DFT results

Task: estimate the rVV10 result for a free-standing 2D crystal of ZnPS$_{3}$ in R-3 (2-layer).
Answer: cleavage energy E$_{cl}$ 0.36 J/m2

Task: estimate the PBEsol result for Mg$_{5}$ZnS$_{5}$Se in R3.
Answer: hole conductivity effective mass (directional harmonic mean) 0.630 m_e and formation energy referenced to the R3 phases of Zn$_{6}$S$_{5}$Se and Mg$_{6}$S$_{5}$Se 10.74 meV/atom

Task: estimate the HISS result for a sheet of Mg2Ga2S2Se3 in P-3m1 (1 layer).
Answer: CBM effective mass 0.16 m_e

Task: estimate the HSE06 result for a neutral V$_\text{Al}$ center in Zr$_{3}$Co$_{2}$PdAl$_{3}$ in P31m (supercell of 27 atoms).
Answer: average DOS within approximately ±0.4 eV of the Fermi level 0.447 states/eV per atom

Q: What does r²SCAN give for a Mn$_\text{Ni}$ center (10-fold site) in VNi$_{5}$In in P4/mmm (1-in-20 replacement)?
A: The energy of substitution is 0.44 eV.

Task: estimate the PBEsol result for a (110) film of CrRuIrGa (about 10 Å thick, with Mn for the outermost Cr).
Answer: net magnetization 0.56 μ_B/atom

Q: What does PBEsol give for the (001) surface of LiO in Pnma (d$_{slab}$ = 12.3 Å)?
A: The conduction band minimum below the vacuum level is 2.36 eV.

Q: What does r²SCAN give for As substituting for Se (site 1 of 2) in MgZn5Se4Te2 in P31m (1 in 12)?
A: The energy of substitution is 2.30 eV.

Q: What does HSE06 give for a slab cut parallel to the (11-20) plane of RbCrVCl$_{6}$ (thickness ~9 Å, I replacing the outermost Cl atoms)?
A: The largest atomic spin magnetic moment is 3.563 μB.

Q: What does BLYP give for the (110) surface of CdHgTe2 in I-42d (6.9 Å film)?
A: The conduction band minimum below the vacuum level is 3.54 eV.

Task: estimate the MACE-MPA-0 (machine-learned potential) result for In$_{3}$TiSn$_{2}$O$_{6}$ in C2/m.
Answer: speed of sound (shear waves, polycrystal) 2.505 km s⁻¹ and elastic Debye temperature θ$_{D}$ 330.8 K

Q: What does r²SCAN-L give for a neutral B$_\text{i}$ center in Rh$_{8}$Pd in I4/mmm (27-atom supercell, Rh-rich conditions) (remark: doubtful: it includes the strain energy of another functional's geometry)?
A: The formation enthalpy is 0.27 eV.